Simulation summary

Within DFT-PBEsol, orthorhombic Sc₂Zn₂Sn intermetallic [Cmmm] is found to have a DOS within ~0.2 eV of E_F of 0.873 states/eV per atom, a polycrystalline shear modulus in the Voigt-Reuss-Hill approximation of 47.36 GPa, a VRH Young's modulus of 119.5 GPa, a Drude plasma energy ħω_p averaged over directions of 4.080 eV, a product of resistivity and electron mean free path, averaged over directions of 12.07 10⁻¹⁶ Ω m² and a Poisson's ratio (Voigt–Reuss–Hill average) of 0.262.

Within DFT-r2SCAN, Hf2V3Ni [R-3m] (on the lattice of Ta2V3Ni) is found to have a DOS within ~0.2 eV of E_F of 0.845 states/eV per atom.

Heusler AlCu₂Ti (under biaxial strain of +1% in the (110) plane) was studied in HISS, where its DOS within ~0.2 eV of E_F equals 0.320 states/eV per atom, its Fermi velocity averaged over the Fermi surface equals 6.790 10⁵ m/s, its strain-induced change in total energy equals 2.404 meV/atom and its direction-averaged in-plane stress σ_ip (positive for tension) equals 2.757 GPa.

tetragonal cadmium tin selenide Cd₄SnSe₅ [I4/mmm] was studied in WC+SOC, where its DOS within ~0.2 eV of E_F equals 0.192 states/eV per atom.

W7Ge [Pm-3] was studied in rVV10, where its DOS within ~0.2 eV of E_F equals 0.508 states/eV per atom.

tetragonal HfGaAl₂ intermetallic [I4/mmm] was studied in DFT-r2SCAN, where its DOS within ~0.2 eV of E_F equals 0.269 states/eV per atom, its Fermi velocity averaged over the Fermi surface equals 7.798 10⁵ m/s, its Drude plasma energy ħω_p averaged over directions equals 5.219 eV, its bare in-plane plasma frequency ω_p,ab equals 5.421 eV, its Drude plasma frequency for light polarized along c equals 4.790 eV and its product of resistivity and electron mean free path, averaged over directions equals 15.18 10⁻¹⁶ Ω m².

Within DFT-HSE06, PbAgBi [P63mc] (on the lattice of CdAgBi) is found to have a DOS within ~0.2 eV of E_F of 0.254 states/eV per atom.

orthorhombic Nb₄Cu intermetallic [Fmmm] (with the lattice vectors of Nb₄Au) was studied in DFT-HSE06, where its DOS within ~0.2 eV of E_F equals 0.770 states/eV per atom.